r2SCAN gives a neutral As monovacancy (site 4 of 7) in triclinic In$_{3}$Ga$_{3}$AlAs$_{7}$ [P1, No. 1] (supercell of 28 atoms) a mean radial shift ⟨Δr⟩ of the defect's first neighbours (negative if inward) of -0.171 Å and a maximum change in position of a host atom of 0.946 Å.

r2SCAN predicts that monoclinic PbCd$_{3}$Se$_{3}$S [Cm, No. 8] has a hole effective mass (harmonic mean over directions) of 0.880 m_e, a Voigt–Reuss–Hill shear modulus of 8.05 GPa, a Young's modulus (Voigt–Reuss–Hill average) of 22.37 GPa, a mixing enthalpy with respect to Cm PbCd$_{3}$S$_{4}$ and Cm PbCd$_{3}$Se$_{4}$ of -2.938 meV per atom, a Poisson's ratio (Hill) of 0.389 and a speed of sound (longitudinal, polycrystalline) of 2.753 km s⁻¹.

PBEsol gives a neutral La vacancy in La2Cu2GeSn [P-6m2] (24-atom cell) (remark: doubtful) a near-Fermi-level density of states (DOS, window half-width ≈ 0.4 eV) of 0.562 states/eV per atom.

PBEsol predicts that a Zn-for-In substitution (next to 4 As) in orthorhombic In$_{3}$Ga$_{3}$As$_{5}$Sb [Pmm2, No. 25] (1 in every 6 substituted) has a calculated HOMO-LUMO gap of 0.000 eV.

PBEsol gives tetragonal Mg$_{2}$Sc$_{2}$Co [I4/mmm, No. 139] a near-Fermi-level density of states (DOS, window half-width ≈ 0.2 eV) of 0.595 states/eV per atom, a spin polarization around the Fermi energy of 0.17 % and a largest single-site spin moment (m$_{max}$) of 0.671 Bohr magnetons.

optB86b-vdW predicts that an Au-for-Zr substitution (8-fold site) in Mn5Si3-type Zr$_{5}$Si$_{3}$ (1 in every 20 substituted) has a near-Fermi-level density of states (DOS, window half-width ≈ 0.4 eV) of 0.592 states/eV per atom.

r2SCAN predicts that monoclinic Ru$_{2}$CuAl$_{6}$ [C2/m, No. 12] has a cell volume per atom of 13.8 Å³/atom.

r2SCAN gives the (11$\bar{2}$0) facet of trigonal CsScCdCl$_{6}$ [P312, No. 149] (d$_{slab}$ = 13.3 Å) an electron affinity of 3.76 eV.

SCAN+rVV10 predicts that tetragonal BaCo$_{2}$Ge$_{2}$ [I4/mmm, No. 139] has a near-Fermi-level density of states (DOS, window half-width ≈ 0.4 eV) of 0.443 states/eV per atom.

r2SCAN+rVV10 gives Cu substituting for Cd in Pb3CdSSe3 [P1] (1 in 4) (remark: doubtful: it includes the strain energy of another functional's geometry) a substitutional energy of 1.80 eV.

MACE-MPA-0 (machine-learned potential) gives WCo8 [I4/mmm] a cell volume per atom of 11.2 Å³/atom.

PBEsol gives a Pt-for-Pd substitution (next to 6 Cu and 8 Pd) in trigonal Pd$_{7}$Cu$_{4}$Ga [P$\bar{3}$m1, No. 164] (1 in every 21 substituted) (remark: doubtful: the average over energy may be far from the value at the Fermi level itself, and can even change the other way) a near-Fermi-level density of states (DOS, window half-width ≈ 0.4 eV) of 0.695 states/eV per atom.

r2SCAN predicts that monoclinic Sc$_{5}$Pd$_{4}$Si$_{6}$ [C2/m, No. 12] has a lattice parameter a of 13.80 Å, a unit cell dimension b of 9.467 Å and a lattice constant c of 3.982 Å.

r2SCAN gives the (001) facet of orthorhombic NbPtGe [Pnma, No. 62] (d$_{slab}$ = 11.2 Å) a work function Φ of 4.49 eV.

HSEsol predicts that a (010) surface slab of Ba$_{3}$Cu$_{2}$O$_{5}$ (film thickness ~8 Å, plane indexed on the ordered lattice, Ca replacing the outermost Ba atoms) has an electron affinity of 3.08 eV.

EV93 gives a neutral Ge monovacancy (site 1 of 6) in rhombohedral SnGe$_{6}$ [R$\bar{3}$m, No. 166] (supercell of 42 atoms) a near-Fermi-level density of states (DOS, window half-width ≈ 0.4 eV) of 0.152 states/eV per atom.